## HgZn2CdSSe3 (No. 8)
HSE06 results
calculated VBM–CBM gap: 1.31 eV